Calculated properties

[DFT-PBEsol] diamond cubic Si (Fd-3m), (111) surface, 6.3 Å film, hydrogen-capped: computed direct band gap = 1.960 eV; vs measured: bulk Si (diamond, Fd-3m): smallest direct gap = 3.4 eV (approximate)
[DFT-PBEsol] Nb4CoSi (P4/mcc), Al substituting for Si, 1 in 4: density of states within about 0.4 eV of the Fermi energy = 0.916 states/eV per atom
[vdW-DF-cx] ordered TiSe0.5S0.5 (P-6m2): density of states within about 0.2 eV of the Fermi energy = 0.530 states/eV per atom, Fermi velocity averaged over the Fermi surface = 2.546 10⁵ m/s
[revPBE] Sn3GeO8 (Immm), Sb substituting for Sn (site 2 of 2), 1 in 6: computed widest DOS gap near the Fermi level EF = 0.490 eV, computed ε(lowest unoccupied) − ε(highest occupied) = 0.000 eV
[DFT (LDA)] NbSiC2 (P63mc), niobium-site tantalum (Ta_Nb), substitution level 1/8: energy of substitution = -0.1 eV
[rSCAN] Sn2GeSiO8 (C2/m), neutral silicon-on-tin antisite defect (Si_Sn), 36-atom cell, μi = μi(pure element) (remark: doubtful: it includes the strain energy of another functional's geometry): formation energy E_f = -2.3 eV
[DFT-PBE] BaNi2As2 (C2/m), (001) surface plane, thickness t = 7.8 Å: density of states within about 0.2 eV of the Fermi energy = 0.592 states/eV per atom
[DFT-PBEsol] AuAg9In2 (P4/mmm): lattice parameter a = 4.105 angstrom, c = 12.37 angstrom